Computed values

Crystal & Symmetry & Case & Method & Remark & Result \\
\hline
La4Pd4CuAg & Pmmm & 1 + 1 superlattice & r2SCAN & - & mean distance from Cu to its 2 nearest neighbours 2.626 Å \\
monoclinic Lu₂NiIrAl₄ & C2/m & superlattice with 2/2 periodicity & MACE-MPA-0 (machine-learned potential) & - & volume 18 Å³ per atom \\
orthorhombic VMoGe₄ & Cmmm & superlattice with 1/1 periodicity & HSE06 & - & volume 15 Å³ per atom \\
tetragonal Ca₆SnGeO₂ & P4/mmm & superlattice with 1/1 periodicity & vdW-DF-cx & doubtful: it includes the strain energy of another functional's geometry & formation energy -1.8 eV per atom \\
tetragonal TaTiIr₂Rh₂Zn₂ & P-4m2 & superlattice with 2/2 periodicity & AM05 & doubtful: the average over energy may be far from the value at the Fermi level itself, and can even change the other way & density of states within about 0.4 eV of the Fermi level 0.329 states/eV per atom \\
FeCo3Ga2 & Cmmm & - & SCAN+rVV10 & doubtful: it includes the strain energy of another functional's geometry & formation energy -0.3 eV per atom \\
Te₂Se & - & 2D form, double layer, interlayer rotation 180°, Te–Te eclipsed across the interface & mTASK & doubtful & electron affinity 4.9 eV \\
orthorhombic La₂Ce₂Au₃Ga & Pmm2 & superlattice with 1/1 periodicity & r2SCAN & - & density of states within about 0.4 eV of the Fermi level 1.075 states/eV per atom; spin polarisation near the Fermi level 29.23 %; largest spin moment on one atom 1.052 μB \\